formula, symmetry, method, mixing enthalpy with respect to R3 PbCd₅S₆ and R3 PbCd₅Te₆ [meV per atom]
PbCd5Te5S, R3, PBEsol+D3(BJ), 10.56